{"formula": "trigonal Sn2NiF6", "sg": "P-3, #147", "xc": "r²SCAN+U+rVV10", "shear modulus [GPa]": 19.8, "Young's modulus [GPa]": 49.2, "Poisson ratio": 0.24, "density [g/cm³]": 5.44, "hydrostatic bulk modulus [GPa]": 28.7, "universal anisotropy index": 1.1}
{"formula": "cubic ZnAuPdSc", "sg": "F-43m, #216", "xc": "r2SCAN", "absorption of a small sphere in water (400 to 700 nm) [μm²/μm³]": 31, "absorption of a small sphere in water (700 to 1350 nm) [μm²/μm³]": 2.2}
{"formula": "triclinic Fe2CoKBr8", "sg": "P1, #1", "xc": "r²SCAN+U+rVV10", "electron mass (at 7° from [1−10]) [m_e]": 2.8, "electron mass (at 7° from [110]) [m_e]": 15}
{"formula": "triclinic SrCaBiCmO6", "sg": "P-1, #2", "xc": "r²SCAN shifted to the HSE06 gap", "refractive index at long wavelengths": 2.14, "electronic permittivity": 4.56, "refractive index at 589 nm": 2.28, "birefringence at long wavelengths": 0.056, "birefringence at 589 nm": 0.077, "Abbe number": 6.6}
{"formula": "monoclinic InRb3O3", "sg": "C2/m, #12", "xc": "r2SCAN", "distance to the next valence band [eV]": 0.00}
{"formula": "K2NaBAs2", "sg": "C2/m", "xc": "r²SCAN+rVV10 shifted to the HSE06 gap", "calculated onset above band gap [eV]": 0.48, "onset of direct absorption at 10 per μm [eV]": 2.78, "direct absorption at 589 nm [per μm]": 0.00, "efficiency of an ideal solar cell 0.5 μm thick by direct absorption [%]": 10.7}
{"formula": "tetragonal RhNiSrP2", "sg": "I-4m2, #119", "xc": "r2SCAN", "resistivity times mean free path along worst axis [×10⁻¹⁶ Ω m²]": 25.5}
{"formula": "CsKNaF3", "sg": "P21/m", "xc": "r²SCAN shifted to the HSE06 gap", "refractive index at long wavelengths": 1.45, "electronic permittivity": 2.10, "refractive index at 589 nm": 1.46, "birefringence at long wavelengths": 0.006, "birefringence at 589 nm": 0.007, "Abbe number": 83}
{"formula": "monoclinic Sn6SbTe3Se2", "sg": "C2/m, #12", "xc": "r²SCAN+rVV10", "states at the Fermi level per eV per atom of its element (Sn 5s)": 0.15, "states at the Fermi level per eV per atom of its element (Sn 5p)": 0.16, "states at the Fermi level per eV per atom of its element (Sb 5s)": 0.020, "states at the Fermi level per eV per atom of its element (Sb 5p)": 0.66, "states at the Fermi level per eV per atom of its element (Te 5s)": 0.021, "states at the Fermi level per eV per atom of its element (Te 5p)": 0.31}
{"formula": "Au5Zn2Al", "sg": "Pbam", "xc": "r2SCAN", "interband ε2 (3 eV)": 6.8, "interband ε2 (5 eV)": 4.0}
{"formula": "hexagonal Zn6ZrMg2", "sg": "P6/mmm, #191", "xc": "r2SCAN", "states at the Fermi level [per eV per atom]": 0.48}
{"formula": "C5H12BaCl2O11P2", "sg": "C2/m", "xc": "r²SCAN+rVV10", "gap slope with pressure [meV/GPa]": 22.6, "calculated gap slope with log volume [eV]": -0.43, "calculated least direct gap slope with log volume [eV]": -0.45, "hydrostatic bulk modulus [GPa]": 18.9}
{"formula": "monoclinic La4AsPSe2", "sg": "P2/m, #10", "xc": "r²SCAN+rVV10", "field gradient Vzz (As) [×10²¹ V/m²]": 1.08, "field gradient's asymmetry (As)": 0.06, "quadrupole coupling size (As) [MHz]": 8.10, "highest NQR line (As) [MHz]": 4.05, "field gradient Vzz (P) [×10²¹ V/m²]": 0.45, "field gradient's asymmetry (P)": 0.10}
{"formula": "Rh4AuGa3", "sg": "P4/mmm", "xc": "r2SCAN", "volume [Å³/atom]": 14.2}
{"formula": "rhombohedral Ba2KP", "sg": "R3m, #160", "xc": "r²SCAN+rVV10", "site moments (K) [μB]": 0.05}
{"formula": "tetragonal Zn4Pd5Fe", "sg": "P4/mmm, #123", "xc": "r2SCAN", "colour CIELAB (L*)": 81, "colour CIELAB (a*)": 3, "colour CIELAB (b*)": 8, "colour CIELAB (C*)": 8}
{"formula": "monoclinic W2DyKO8", "xc": "HSE06", "remark": "4f levels left out", "calculated band gap [eV]": 5.18}
{"formula": "triclinic PaGa2CsBr8", "sg": "P-1, #2", "xc": "r²SCAN+rVV10", "formation energy [eV/atom]": -1.31}
{"formula": "tetragonal SnPdCu2Se4", "sg": "I-42m, #121", "xc": "r2SCAN", "unscreened plasma energy of free electrons [eV]": 3.28, "least unscreened plasma energy over polarisations [eV]": 3.17, "lowest plasmon [eV]": 16.13, "sunlight absorbed by an opaque piece [%]": 59, "daylight through a 10 nm film [%]": 64, "width of hyperbolic range [eV]": 0.00}
{"formula": "ZrTiSbP", "sg": "P-6m2", "xc": "r2SCAN", "interband ε2 (3 eV)": 19, "interband ε2 (5 eV)": 8.9}
{"formula": "trigonal Al6PdSr2", "sg": "P-3m1, #164", "xc": "r2SCAN", "colour CIELAB (L*)": 82, "colour CIELAB (a*)": 2, "colour CIELAB (b*)": 1, "colour CIELAB (C*)": 2}
{"formula": "Ag3HfBr2F6", "sg": "C2/m", "xc": "r2SCAN", "states at Fermi level with spin-orbit coupling [per eV per atom]": 0.37}
{"formula": "tetragonal Cu2TmSi2", "sg": "I4/mmm, #139", "xc": "r2SCAN", "volume [Å³/atom]": 15.2}
{"formula": "tetragonal Pd2NiCr", "sg": "P4/mmm, #123", "xc": "r2SCAN", "volume [Å³/atom]": 13.7}
{"formula": "tetragonal Al3AuCe", "sg": "I4mm, #107", "xc": "r2SCAN", "states at the Fermi level per eV per atom of its element (Ce 5d)": 0.33, "states at the Fermi level per eV per atom of its element (Ce 4f)": 0.45, "states at the Fermi level per eV per atom of its element (Au 5d)": 0.042, "states at the Fermi level per eV per atom of its element (Al 3p)": 0.14}
{"formula": "trigonal NpFeTlO6", "sg": "P-31c, #163", "xc": "r²SCAN+U", "electrons per atom (filled shells, Np 6d)": 1.6, "band centre from the valence band top (filled shells, Np 6d) [eV]": -3.61, "electrons per atom (filled shells, Np 5f)": 3.6, "band centre from the valence band top (filled shells, Np 5f) [eV]": -1.53, "electrons per atom (filled shells, O 2p)": 4.7, "band centre from the valence band top (filled shells, O 2p) [eV]": -2.40}
{"formula": "Ag4ZnAl", "sg": "Cmmm", "xc": "r2SCAN", "field gradient Vzz (Al) [×10²¹ V/m²]": 0.11, "field gradient's asymmetry (Al)": 0.35, "quadrupole coupling size (Al) [MHz]": 0.406, "highest NQR line (Al) [MHz]": 0.119}
{"formula": "triclinic C3H4KN9O3", "sg": "P-1, #2", "xc": "r²SCAN+rVV10", "distance to the next valence band [eV]": 0.00}
{"formula": "hexagonal Zn3PtIr2Y3", "sg": "P-62m, #189", "xc": "r2SCAN", "states at the Fermi level per eV per atom of its element (Y 4d)": 0.71, "states at the Fermi level per eV per atom of its element (Ir 5d)": 0.39, "states at the Fermi level per eV per atom of its element (Pt 5d)": 0.14, "states at the Fermi level per eV per atom of its element (Zn 3d)": 0.010}
{"formula": "HgP2", "sg": "P21/c", "xc": "r2SCAN", "electron density of states mass [m_e]": 0.22, "effective density of conduction states at 300 K [per cm³]": 2.5e+18, "distance to the next conduction band [eV]": 0.46, "hole mass [m_e]": 0.26, "hole density of states mass [m_e]": 0.61, "effective density of valence states at 300 K [per cm³]": 1.2e+19}
{"formula": "orthorhombic HgNi2Gd", "sg": "Pmma, #51", "xc": "r2SCAN", "electrons per atom (filled shells, Gd 5d)": 2.5, "band centre from the Fermi level (filled shells, Gd 5d) [eV]": -2.59, "electrons per atom (filled shells, Gd 4f)": 7.1, "band centre from the Fermi level (filled shells, Gd 4f) [eV]": -5.26, "electrons per atom (filled shells, Ni 3d)": 8.9, "band centre from the Fermi level (filled shells, Ni 3d) [eV]": -1.83}
{"formula": "monoclinic InSr5S6", "sg": "C2/m, #12", "xc": "r²SCAN+rVV10", "mean Bader charge (Sr) [e]": 1.52, "mean Bader charge (In) [e]": 1.00, "mean Bader charge (S) [e]": -1.43}